With r²SCAN, we obtain for a Zn atom (bonded to 5 O; 2.58 Å from the defect) at interstitial H (charge -1; as a hydroxyl; nearest metals Ga at 2.5 Å, Ga at 2.5 Å, Ga at 2.5 Å, Zn at 2.6 Å and Ga at 3.2 Å) in Ga-Zn-O in the amorphous phase (Ga:Zn at. ratio 5:1) (remark: not checked against measurements; a learned potential made the glass; metals trap two of the electrons; without the cell's charged background, about 0.2 eV higher per unit of positive charge; with the core hole its sign may differ) an initial-state Zn 1s binding energy relative to the average for zinc in the defect-free film of 0.02 eV and an initial-state zinc 1s core-electron binding energy minus that of the same atom without the defect of -0.04 eV. With r²SCAN+rVV10//rev-vdW-DF2, we obtain for the reaction Cu(hfac)2(g) + 5 H2(g) + 8 O2(g) → Cu(s) + 10 CO2(g) + 12 HF(g) (hfac: hexafluoroacetylacetonate) (remark: this method missed its lab check, putting depositions too far uphill) a reaction energy (electronic) of -38.42 eV, a Δ$_{r}$G at 200 °C, p$_{i}$ = 1 bar for every gas of -43.73 eV, a Δ$_{r}$G at 300 °C, p$_{i}$ = 1 bar for every gas of -44.95 eV and a Δ$_{r}$G at 400 °C, p$_{i}$ = 1 bar for every gas of -46.17 eV. With rev-vdW-DF2, we obtain for the band of the symmetric N-C stretch of CH3 bonded to N (one mode per cell) at the reacting site before the step O-H* + (O)2Hf(C5H5)(NMe2)* → (O)3Hf(C5H5)* + HNMe2 (earlier: HfCp(NMe2)3 binds at O-H and loses NMe2 as HNMe2, then the grafted group loses NMe2 as HNMe2 to another O-H) on a-SiO$_{2}$ with 4.1 surface OH sites per nm² (computational cell 1.5 nm² in area) (remark: one small patch, and a learned potential made the glass) an average interatomic distance in the bonds that stretch of 1.459 angstrom. Calculations on an O atom (neighbours Zn at 2.05 Å (which has 4 O), In at 2.21 Å (5 O), In at 2.22 Å (5 O), In at 2.27 Å (5 O); 1.64 Å from the defect) at an O vacancy (charge +2; the missing O was bonded to 2 In and 1 Zn; nearest metals Zn at 1.9 Å, In at 2.2 Å, In at 2.3 Å, In at 3.2 Å and In at 3.5 Å) in amorphous phase of In-Ga-Zn-O with 10:1:1 cation stoichiometry (spectrum broadened by 1 eV, photon energies calibrated using the experimental ZnO peak) with LAK with a full core hole on r²SCAN geometries (remark: such values missed their lab check; a learned potential made the glass) yield an O K-edge absorption onset at a cross section of 0.25 Mb of 531.21 eV, a centroid energy of the O K-edge absorption spectrum between 528 and 548 eV of 538.17 eV, an oxygen K-edge absorption peak energy (1st of 2 peaks) of 532.8 eV and an O K-edge XAS peak position (peak 2 of 2) of 538.5 eV. With r²SCAN+rVV10, we obtain for CH4 adsorbed on bare zinc-blende ZnS(110) (coverage 0.82 per nm², intact) an E$_{def}$,surf of 0.01 eV, an adsorbate distortion energy of 0.01 eV, an adsorbate-slab interaction energy, excluding deformation energies of -0.24 eV, a dispersion component of the adsorption energy from the nonlocal correlation functional of -0.12 eV, a change in zero-point energy upon adsorption of 0.02 eV and a highest normal-mode wavenumber of the adsorbate in the harmonic approximation of 3146 1/cm. With r²SCAN, we obtain for an O atom (bonded to 3 Ga at 1.87 to 1.98 Å) in amorphous-phase Ga$_{2}$O$_{3}$ (defect-free, melt-quenched sample 6) (remark: such values missed their lab check; a learned potential made the glass) a ¹⁷O C_Q of -2.72 MHz and a quadrupole asymmetry parameter η of 0.61. Calculations on an O atom (bonded to 1 Ga and 3 Zn at 1.83 to 2.14 Å) in Ga-Zn-O in the amorphous phase (Ga:Zn at. ratio 1:5) (defect-free, melt-quenched sample 7) with r²SCAN (remark: such values missed their lab check; a learned potential made the glass) yield a ¹⁷O C_Q of 2.45 MHz and a quadrupole asymmetry parameter η of 0.40. Calculations on an O atom (bonded to 2 In and 2 Zn; 3.40 Å from the defect) at an O vacancy holding two H (charge +2; as one H on metal and a hydroxyl; the missing O was bonded to 3 In and 1 Zn; nearest metals Zn at 1.9 Å, In at 2.1 Å, In at 2.2 Å, Ga at 3.7 Å and In at 3.8 Å) in amorphous In-Ga-Zn oxide (In:Ga:Zn = 2:1:2) with HSE06 on r²SCAN geometries (remark: such values missed their lab check; a learned potential made the glass) yield a ¹⁷O C_Q of 1.19 MHz. Calculations on a Ga atom (bonded to 4 O; 3.33 Å from the defect) at interstitial H (charge -1; as H on metal; nearest metals Ga at 1.5 Å, Ga at 3.3 Å, Zn at 3.3 Å, Ga at 3.3 Å and Ga at 3.4 Å) in Ga-Zn-O in the amorphous phase (Ga:Zn at. ratio 2:1) with r²SCAN (remark: such values missed their lab check; a learned potential made the glass; usually not the lowest form at this charge; includes a lasting rearrangement of the glass) yield a NQCC C_Q for Ga-71 of 8.0 MHz and a quadrupole asymmetry parameter η of 0.67. With LDA on r²SCAN+rVV10 geometries, we obtain for a free-standing ZrO$_{2}$ slab (parent phase: monoclinic P21/c, orientation: (001), cation layers: 6) (2×1 cell, bare, 2 Ga on Zr sites and 1 O vacancy per 54 Å² cell, dopants in the outermost cation layer) (remark: the same calculation in r2SCAN+rVV10 missed its lab check; the doped film is only metastable with the dopants in the middle) a Ga dopant segregation energy referenced to the mid-film position, negative for favorable segregation of -0.943 eV per Ga. Calculations on the reaction O$_{3}$* → O$_{2}$* + O* on Ru(10$\bar{1}$5) precovered with 0.6 p-cymene per nm² (1.69 nm² cell, cymene: p-cymene) with rev-vdW-DF2 (remark: this method missed its lab check on clean surfaces' barriers; an adsorbed state may be short-lived; it may split as it lands; the search may have missed a lower arrangement of the layer; no saddle, as the path falls straight to the products; a reactant or product has no intact minimum) yield a maximum of the proposed path's energy profile (separately adsorbed products set to zero) of 3.64 eV. Calculations on He trapped at a vacancy of Al in Al1 Rh1 (Pm$\bar{3}$m) (helium with 8 Rh and 6 Al in its coordination shell) with RPBE on rescaled r²SCAN geometries (remark: not checked against measurements) yield a ZPE-uncorrected E$_{bind}$(He_i–vacancy) with attraction taken as positive of 3.65 eV and a vacancy trap binding energy for the helium interstitial (attraction positive, r2SCAN ZPVE included) of 3.68 eV. With HSE06 on r²SCAN geometries, we obtain for an O atom (bonded to 3 In and 1 Zn; 2.72 Å from the defect) at interstitial H (charge -1; as H on metal; nearest metals In at 1.9 Å, In at 2.0 Å, Zn at 2.7 Å, In at 3.2 Å and In at 3.4 Å) in In-Zn-O in the amorphous phase (In:Zn at. ratio 5:1) (remark: such values missed their lab check; a learned potential made the glass; usually not the lowest form at this charge) a ¹⁷O C_Q of 1.89 MHz. With HSE06 ΔSCF on r²SCAN+rVV10 geometries, we obtain for a surface Hf atom (bonded to 6 O, and to N of the adsorbate; 3.1 Å below the adsorbate-free surface's top heavy atom; one of 2 alike) beside intact adsorbed NH on amorphous HfO$_{2}$ surface with OH at an areal density of 6.7 nm⁻² (surface coverage 0.84 nm⁻²) (remark: its lab check passed, but had no case like this; one small patch, and a learned potential made the glass; a bond of the surface opens; less sure for a transition metal in a compound) a hafnium 4f7/2 core-electron binding energy shift (ΔCEBE) from the same level in the substrate of 0.06 eV. Calculations on the gas-phase addition Nb((CH3)3CN)(N(CH3)2)3 + SiH2Cl2 → Nb(SiH2ClNC(CH3)3)(N(CH3)2)3Cl with ωB97X-D3(BJ) yield an entropy of activation at 298 K and 1 bar (singlet pathway, from separated reactants) of -209.6 J/(mol K) and a change in zero-point energy on going from the free reactants to the singlet transition state of 10.9 kJ mol⁻¹. With r²SCAN+rVV10, we obtain for the reaction Al(py)* + 3 F* → Al vacancy + AlF3(py)(g) (py = pyridine) at a top Al atom (originally bonded to 6 F) on (01$\bar{1}$2) surface of α-AlF$_{3}$ at its hexacoordinate site (periodic surface cell, 1.92 nm² in area) (remark: not checked against measurements; a state may be metastable) an etch product desorption energy of 5.70 eV.